Simulation summary

## Si$_{3}$N$_{4}$/GaN (polar faces), N atom (bonded to 3 Si at 1.70 to 1.85 Å; 1.9 Å from the defect's centre; 3.6 Å into the amorphous Si3N4 from the interface at the N face (000-1) of GaN) at a Si dangling bond (backed by three N) (charge -1; 5.2 Å into the amorphous Si3N4 from the interface at the N face (000-1) of GaN) in a stack
HSE06 ΔSCF results
remark: atoms' shifts narrowly missed their lab check; one small model of the interface
N 1s core-level shift relative to the same atom in the defect-free structure: -1.37 eV

## hydroxylated monoclinic ZrO2(-111), with 4.5 bridging OH per nm², band of the Hf-O stretch of O bonded to Hf and three Zr (mixed with the Zr-O stretch of O bonded to Hf and three Zr; Zr-O stretch of O bonded to Hf and Zr; one mode per cell) at the reacting site before the step O-HfCl3* + H2O → O-HfCl2(OH)* + HCl (earlier: HfCl4 binds at O-H and loses Cl as HCl), 1.3 nm² cell
r2SCAN+rVV10 results
remark: less sure, as it couples to atoms that were held
assigned motion's contribution to the vibrational band: 41 %